Hg3Te2I2 (C2/c) by r2SCAN+rVV10 => effective mass of electrons at an angle of 2° to [101] 0.14 mₑ, effective electron mass in the b direction 0.57 mₑ, effective mass of electrons at an angle of 3° to [10−1] 0.78 mₑ
NiCo3O8 (Cmc21, orthorhombic) by r2SCAN+U => electron effective mass along [100] 2.6 mₑ, electron effective mass along the c axis 9.0 mₑ
PbRuTeO6 (P312, trigonal) by DFT (r2SCAN) => effective mass of electrons in the (001) plane 18 mₑ
AgBi2F8 (C2/m, monoclinic) by DFT (r2SCAN) => effective electron mass in the b direction 1.1 mₑ, electron effective mass at 2° from the a axis 25 mₑ